K2TlGaO4 (I-4, tetragonal) by r2SCAN => number of electrons in occupied 4s states per Ga atom 0.5, Ga 4s-band center vs. VBM (occupied states) -4.63 eV, number of electrons in occupied 4p states per Ga atom 0.8, Ga 4p-band center vs. VBM (occupied states) -2.45 eV, number of electrons in occupied 2p states per O atom 5.0, O 2p-band center vs. VBM (occupied states) -1.44 eV
Na2TlCrBr6 (R3, rhombohedral) by r2SCAN+U+rVV10 => number of electrons in occupied 6s states per Tl atom 1.9, Tl 6s-band center vs. VBM (occupied states) -3.44 eV, number of electrons in occupied 6p states per Tl atom 0.9, number of electrons in occupied 3d states per Cr atom 4.5, Cr 3d-band center vs. VBM (occupied states) -2.39 eV, number of electrons in occupied 4p states per Br atom 5.5
Sr2CaAg3Sn4 (P-4m2) by r2SCAN => number of electrons in occupied 4d states per Ag atom 9.8, centre of gravity of the occupied Ag 4d states with respect to the Fermi energy -4.91 eV, number of electrons in occupied 5s states per Sn atom 1.6, centre of gravity of the occupied Sn 5s states with respect to the Fermi energy -7.03 eV, number of electrons in occupied 5p states per Sn atom 3.4, centre of gravity of the occupied Sn 5p states with respect to the Fermi energy -1.97 eV
V3NiAl (P21/m, monoclinic) by r2SCAN => number of electrons in occupied 3d states per V atom 4.0, centre of gravity of the occupied V 3d states with respect to the Fermi energy -1.74 eV, number of electrons in occupied 3d states per Ni atom 8.8, centre of gravity of the occupied Ni 3d states with respect to the Fermi energy -2.52 eV, number of electrons in occupied 3p states per Al atom 2.7, centre of gravity of the occupied Al 3p states with respect to the Fermi energy -3.19 eV
Na3Y3ThTe8 (R-3m, rhombohedral) by r2SCAN+rVV10 => number of electrons in occupied 4d states per Y atom 1.8, number of electrons in occupied 6d states per Th atom 2.4, number of electrons in occupied 5f states per Th atom 0.6, Th 5f-band center vs. VBM (occupied states) -0.91 eV, number of electrons in occupied 5s states per Te atom 1.7, Te 5s-band center vs. VBM (occupied states) -10.09 eV
Sr2Pt3Ga4Al (P-4m2, tetragonal) by r2SCAN => number of electrons in occupied 3p states per Al atom 2.3, centre of gravity of the occupied Al 3p states with respect to the Fermi energy -3.55 eV
W2Mn2Fe2GaAl (P-4m2) by r2SCAN => number of electrons in occupied 5d states per W atom 5.1, centre of gravity of the occupied W 5d states with respect to the Fermi energy -2.83 eV, number of electrons in occupied 3d states per Mn atom 5.9, centre of gravity of the occupied Mn 3d states with respect to the Fermi energy -2.11 eV, number of electrons in occupied 3d states per Fe atom 6.8, centre of gravity of the occupied Fe 3d states with respect to the Fermi energy -2.59 eV
ZrNiBN (P4/nmm, tetragonal) by r2SCAN => number of electrons in occupied 4d states per Zr atom 2.6, centre of gravity of the occupied Zr 4d states with respect to the Fermi energy -4.01 eV, number of electrons in occupied 3d states per Ni atom 8.7, centre of gravity of the occupied Ni 3d states with respect to the Fermi energy -2.87 eV, number of electrons in occupied 2p states per B atom 2.4, centre of gravity of the occupied B 2p states with respect to the Fermi energy -5.05 eV
TlCrBr2F (P4/mmm, tetragonal) by r2SCAN+U+rVV10 => number of electrons in occupied 6s states per Tl atom 1.9, centre of gravity of the occupied Tl 6s states with respect to the Fermi energy -5.41 eV, number of electrons in occupied 6p states per Tl atom 0.7, centre of gravity of the occupied Tl 6p states with respect to the Fermi energy -4.45 eV, number of electrons in occupied 3d states per Cr atom 4.4, centre of gravity of the occupied Cr 3d states with respect to the Fermi energy -2.75 eV
BaCaMg2Sn2 (P-3m1, trigonal) by r2SCAN => number of electrons in occupied 5p states per Ba atom 6.0, centre of gravity of the occupied Ba 5p states with respect to the Fermi energy -14.09 eV, number of electrons in occupied 5s states per Sn atom 1.7, centre of gravity of the occupied Sn 5s states with respect to the Fermi energy -7.36 eV, number of electrons in occupied 5p states per Sn atom 4.5, centre of gravity of the occupied Sn 5p states with respect to the Fermi energy -1.89 eV
Ba2SmUS6 (P21/c, monoclinic) by r2SCAN+rVV10 => number of electrons in occupied 5p states per Ba atom 6.0, Ba 5p-band center vs. VBM (occupied states) -12.20 eV, number of electrons in occupied 5d states per Sm atom 1.9, number of electrons in occupied 6d states per U atom 2.7, number of electrons in occupied 5f states per U atom 2.8, U 5f-band center vs. VBM (occupied states) -0.92 eV
TiNb5Sn2 (P-4m2, tetragonal) by r2SCAN => number of electrons in occupied 3d states per Ti atom 2.8, centre of gravity of the occupied Ti 3d states with respect to the Fermi energy -1.29 eV, number of electrons in occupied 4d states per Nb atom 4.3, centre of gravity of the occupied Nb 4d states with respect to the Fermi energy -1.77 eV, number of electrons in occupied 5s states per Sn atom 1.2, centre of gravity of the occupied Sn 5s states with respect to the Fermi energy -8.31 eV
Nb3Sb(PO4)6 (Pc, monoclinic) by r2SCAN => number of electrons in occupied 3p states per P atom 1.0, P 3p-band center vs. VBM (occupied states) -6.45 eV, number of electrons in occupied 2p states per O atom 5.0, O 2p-band center vs. VBM (occupied states) -4.25 eV
Sm2As4O9 (P-1, triclinic) by r2SCAN => number of electrons in occupied 5d states per Sm atom 1.1, Sm 5d-band center vs. VBM (occupied states) -3.45 eV, number of electrons in occupied 4s states per As atom 1.3, As 4s-band center vs. VBM (occupied states) -6.92 eV, number of electrons in occupied 4p states per As atom 1.8, As 4p-band center vs. VBM (occupied states) -3.80 eV
MgHf4InN2 (P-6m2, hexagonal) by r2SCAN => number of electrons in occupied 5d states per Hf atom 2.8, centre of gravity of the occupied Hf 5d states with respect to the Fermi energy -2.73 eV, number of electrons in occupied 5s states per In atom 1.1, centre of gravity of the occupied In 5s states with respect to the Fermi energy -5.96 eV, number of electrons in occupied 5p states per In atom 2.2, centre of gravity of the occupied In 5p states with respect to the Fermi energy -3.17 eV
RbBiCl14 (P1) by r2SCAN+rVV10 => number of electrons in occupied 4p states per Rb atom 6.0, Rb 4p-band center vs. VBM (occupied states) -9.09 eV, number of electrons in occupied 6s states per Bi atom 1.9, Bi 6s-band center vs. VBM (occupied states) -8.99 eV, number of electrons in occupied 6p states per Bi atom 1.9, number of electrons in occupied 3p states per Cl atom 5.1
Ru2ZnSn (Fm-3m, cubic) by r2SCAN => number of electrons in occupied 4d states per Ru atom 7.7, centre of gravity of the occupied Ru 4d states with respect to the Fermi energy -1.87 eV, number of electrons in occupied 3d states per Zn atom 10, centre of gravity of the occupied Zn 3d states with respect to the Fermi energy -7.02 eV, number of electrons in occupied 5s states per Sn atom 1.3, centre of gravity of the occupied Sn 5s states with respect to the Fermi energy -8.38 eV
Ba2BiCoO6 (I4/mmm, tetragonal) by r2SCAN+U => number of electrons in occupied 3d states per Co atom 6.8, Co 3d-band center vs. VBM (occupied states) -5.14 eV, number of electrons in occupied 2p states per O atom 5.2, O 2p-band center vs. VBM (occupied states) -2.30 eV
La2AlVO6 (P21/c, monoclinic) by r2SCAN+U => number of electrons in occupied 3d states per V atom 3.1, V 3d-band center vs. VBM (occupied states) -2.40 eV, number of electrons in occupied 2p states per O atom 4.9, O 2p-band center vs. VBM (occupied states) -3.99 eV
W2NiP3 (C2/m, monoclinic) by r2SCAN => number of electrons in occupied 5d states per W atom 5.2, centre of gravity of the occupied W 5d states with respect to the Fermi energy -3.54 eV, number of electrons in occupied 3d states per Ni atom 8.8, centre of gravity of the occupied Ni 3d states with respect to the Fermi energy -2.61 eV, number of electrons in occupied 3p states per P atom 3.6, centre of gravity of the occupied P 3p states with respect to the Fermi energy -4.89 eV
BaMg2Ag (Cmcm, orthorhombic) by r2SCAN => number of electrons in occupied 5p states per Ba atom 6.0, centre of gravity of the occupied Ba 5p states with respect to the Fermi energy -14.14 eV, number of electrons in occupied 4d states per Ag atom 9.9, centre of gravity of the occupied Ag 4d states with respect to the Fermi energy -5.21 eV
C15H9BrMnN3O3 (P-1, triclinic) by r2SCAN+rVV10 => number of electrons in occupied 2p states per N atom 3.6, N 2p-band center vs. VBM (occupied states) -5.80 eV, number of electrons in occupied 1s states per H atom 0.7, H 1s-band center vs. VBM (occupied states) -6.47 eV, number of electrons in occupied 4p states per Br atom 5.5, Br 4p-band center vs. VBM (occupied states) -1.51 eV
Fe2Co (P4/mmm, tetragonal) by r2SCAN => number of electrons in occupied 3d states per Fe atom 6.7, centre of gravity of the occupied Fe 3d states with respect to the Fermi energy -2.90 eV, number of electrons in occupied 3d states per Co atom 7.8, centre of gravity of the occupied Co 3d states with respect to the Fermi energy -2.78 eV
MnAl2(PO4)2(OH)2·8H2O (P-1, triclinic) by r2SCAN+U => number of electrons in occupied 3p states per P atom 1.1, P 3p-band center vs. VBM (occupied states) -6.35 eV, number of electrons in occupied 2p states per O atom 5.1, O 2p-band center vs. VBM (occupied states) -4.65 eV